First-principles data

A (110) slab of beta-silver gallium oxide was studied in DFT (r2SCAN), where its surface energy σ equals 0.94 J m⁻².
Within r²SCAN+rVV10, a (201) slab of Sc4Sb3S [Cmmm, no. 65] is found to have a surface energy σ of 0.65 J m⁻².
A (110) slab of Ti3Zn2N [P4_132, no. 213] was studied in r²SCAN+rVV10, where its surface energy σ equals 2.36 J m⁻².
The (10-11) surface of LaRh6Sb4 [P-6m2] was studied in DFT (r2SCAN), where its surface energy σ equals 1.20 J m⁻².
Within DFT (r2SCAN), a (10-12) slab of Zr5Pt3 [P6_3/mcm, no. 193] is found to have a surface energy σ of 1.65 J m⁻².
Within r²SCAN+U, a (110) slab of Ni2Te3O8 [C2/c, no. 15] is found to have a surface energy σ of 0.44 J m⁻².
The (210) surface of TaNiB2 [Pnma] (no spin) was studied in r²SCAN+rVV10, where its surface energy σ equals 3.18 J m⁻².
A (001) slab of Ba3MgTl [Pmc2_1, no. 26] was studied in r²SCAN+rVV10, where its surface energy σ equals 0.50 J m⁻².
A (130) slab of Ca3Ag3Ga8 [Immm, no. 71] was studied in DFT (r2SCAN), where its surface energy σ equals 1.00 J m⁻².
Within DFT (r2SCAN), a (10-11) slab of CaAl2Ge2 [P-3m1, no. 164] is found to have a surface energy σ of 0.65 J m⁻².
A (20-23) slab of BiZr4Te3 [P-6m2, no. 187] was studied in DFT (r2SCAN), where its surface energy σ equals 0.76 J m⁻².
Within DFT-PBEsol, a (11-22) slab of WC-type vanadium mononitride is found to have a surface energy σ of 3.51 J m⁻².
Within r²SCAN+U, a (210) slab of Ti2VO4 [Fdd2, no. 43] is found to have a surface energy σ of 1.48 J m⁻².
Within DFT (r2SCAN), a (10-10) slab of chromium arsenide (CrAs) [P6_3/mmc, no. 194] is found to have a surface energy σ of 1.39 J m⁻².
Within DFT (r2SCAN), the (10-11) surface of Hg5Te4S [R3m] is found to have a surface energy σ of 0.19 J m⁻².
A (310) slab of Sc2In3 [P4/m, no. 83] was studied in DFT (r2SCAN), where its surface energy σ equals 1.00 J m⁻².
A (0001) slab of HfSe [P-6m2, no. 187] was studied in r²SCAN+rVV10, where its surface energy σ equals 1.74 J m⁻².
A (110) slab of Pr2ScSi2 [P4/mbm, no. 127] was studied in DFT (r2SCAN), where its surface energy σ equals 1.33 J m⁻².
A (11-20) slab of VAl5 [P6_322, no. 182] was studied in DFT (r2SCAN), where its surface energy σ equals 1.26 J m⁻².
A (111) slab of Nb12InSn3 [Pmmm, no. 47] was studied in DFT-PBEsol, where its surface energy σ equals 2.18 J m⁻².
Within DFT (r2SCAN), a (210) slab of yttrium dialuminide (YAl2) [Fd-3m, no. 227] is found to have a surface energy σ of 1.49 J m⁻².
Within r²SCAN+rVV10, the (001) surface of Bi2O2Te [I4/mmm] is found to have a surface energy σ of 0.65 J m⁻².
Within DFT (r2SCAN), a (100) slab of ordered Mg0.9375Zn0.0625S [Im-3m, no. 229] is found to have a surface energy σ of 0.50 J m⁻².
Within DFT (r2SCAN), the (110) surface of Ba2PrGaS5 [Fmmm] is found to have a surface energy σ of 0.58 J m⁻².